DFT results

rutile niobium dioxide [P4₂/mnm, tetragonal], at 6 GPa by WC (remark: doubtful: it includes the strain energy of another functional's geometry) → H − H_fluorite -120.8 meV/atom
anatase TiO2 [I41/amd], at 6 GPa by DFT-PBE → H − H_fluorite -223.4 meV/atom
CaF2 [Pnma], at 2.5 GPa by DFT-PBEsol → H − H_fluorite 24.66 meV/atom